Calculated properties

vdW-DF gives Co4Ag2PtNi (P4/mmm, No. 123) (remark: doubtful: it includes the strain energy of another functional's geometry) a formation energy of 0.42 eV/atom. r2SCAN predicts that ordered GaAs0.75Sb0.25 (Cm, No. 8) has a formation energy of -0.37 eV/atom. PBEsol gives TaNb2N3 (Cmmm) a formation energy of -1.17 eV/atom. PBEsol predicts that ordered Sc0.4In0.4Ga0.2N (Cm, No. 8) has a formation energy of -0.73 eV/atom. vdW-DF-cx predicts that PtTa3Si4 (Pm, No. 6) (remark: doubtful: it includes the strain energy of another functional's geometry) has a formation energy of -0.32 eV/atom. LDA predicts that In2GaAs3 (P3m1) (remark: doubtful: it includes the strain energy of another functional's geometry) has a formation energy of -0.22 eV/atom. MACE-MPA-0 (machine-learned potential) predicts that Ir2Mn5Mo (Amm2, No. 38) has a formation energy of -0.14 eV/atom. PBE+D4 gives BiNaRb2F6 (P4/mmm, No. 123) a formation energy of -2.59 eV/atom.